Computed values

When NbPd (P4/mmm, No. 123) is calculated with DFT (PBEsol), the energy of formation is -0.3 eV/atom. We ran MS-PBEl on a two-dimensional crystal of La2SeF2Cl2 (R-3m, No. 166) (layer count 1) (remark: doubtful: it includes the strain energy of another functional's geometry) and found that its energy of formation is -3.0 eV/atom. We ran DFT (r2SCAN) on Sc6Zn7 (R-3m, No. 166) and found that its energy of formation is -0.3 eV/atom. When Nb2W3Si3C8 (P3m1, No. 156) is calculated with DFT (PBEsol), the energy of formation is 0.3 eV/atom. We ran hybrid DFT (HSE06) on CaAu2Al (R-3m, No. 166) (remark: doubtful: it includes the strain energy of another functional's geometry) and found that its energy of formation is -0.6 eV/atom. We ran MACE-MPA-0+D3(BJ) (machine-learned potential) on a two-dimensional crystal of Bi5SbS2Te7 (Cm, No. 8) (layer count 1) and found that its energy of formation is -0.2 eV/atom. When VMo4Si10 (I4/mmm, No. 139) is calculated with DFT (PBEsol), the energy of formation is -0.6 eV/atom. We ran r2SCAN+D3(BJ) on LaRhSb2 (P4/nmm, No. 129) and found that its energy of formation is -1.0 eV/atom. When Sc2ZnAl (P4/mmm) is calculated with WC (remark: doubtful: it includes the strain energy of another functional's geometry), the energy of formation is -0.4 eV/atom. When PbCdSn2Te4 (C2/m, No. 12) is calculated with r2SCAN+rVV10, the energy of formation is -0.4 eV/atom. When MnCoPt6Pd2Ni2 (Pm, No. 6) is calculated with DFT (r2SCAN), the energy of formation is -0.2 eV/atom. When Y6In2N (Fm-3m, No. 225) is calculated with DFT (PBEsol), the energy of formation is -0.7 eV/atom. We ran r2SCAN+D3(BJ)+SOC on YScGa (P4/nmm, No. 129) (remark: doubtful: it includes the strain energy of another functional's geometry) and found that its energy of formation is -0.6 eV/atom. When Au5Cu3 (P4/mmm, No. 123) is calculated with DFT (PBEsol), the energy of formation is 0.0 eV/atom. We ran DFT (r2SCAN) on Mo4Rh5Zn (P4/mmm, No. 123) and found that its energy of formation is -0.2 eV/atom. When Cr8C7P (C2, No. 5) is calculated with mBEEF (remark: doubtful: it includes the strain energy of another functional's geometry), the energy of formation is 0.5 eV/atom.